First-principles data

Task: estimate the DFT (r2SCAN) result for fcc Ag0.75Au0.25 with random site occupancy.
Answer: mean Bader charge of Au -0.27 e and mean Bader charge of Ag 0.09 e

Q: What does DFT (r2SCAN) give for fcc Au0.75Pd0.25 with random site occupancy?
A: The mean Bader charge of Au is -0.02 e and the mean Bader charge of Pd is 0.07 e.